r2SCAN+D4 predicts that ZrSe5 (Cmcm) has an energy per unit area required to peel a layer from the bulk of 13.8 meV Å⁻² and an exfoliation energy excluding the vdW contribution of 4 meV Å⁻². optB86b-vdW predicts that 1T-CrSe2 has an energy per unit area required to peel a layer from the bulk of 32.9 meV Å⁻². optB86b-vdW predicts that 1T-TaS2 has an energy per unit area required to peel a layer from the bulk of 27.8 meV Å⁻². r2SCAN+rVV10 gives Bi2Te3-type In2Te3 an energy per unit area required to peel a layer from the bulk of 21.4 meV Å⁻² and an exfoliation energy excluding the vdW contribution of 6.2 meV Å⁻². r2SCAN+rVV10 predicts that HfCrTe4 (P2/m) has an energy per unit area required to peel a layer from the bulk of 20.6 meV Å⁻² and an exfoliation energy excluding the vdW contribution of 4.87 meV Å⁻². r2SCAN+rVV10 predicts that V2NbTe6 (C2/m) has an energy per unit area required to peel a layer from the bulk of 25.13 meV Å⁻². r2SCAN+U+rVV10 predicts that PdMn3O8 (R-3m) has an energy per unit area required to peel a layer from the bulk of 22.35 meV Å⁻². vdW-DF-cx predicts that Sn5Te6 (R-3m) has an energy per unit area required to peel a layer from the bulk of 26.5 meV Å⁻², a depth of the highest occupied state below the vacuum level in an isolated layer of 5.006 eV, a total magnetic moment per area of an isolated single layer of 0 μB per nm², a calculated E_g(monolayer) − E_g(bulk) of 0.00 eV and a vacuum level difference across the freestanding monolayer of 0.00 eV.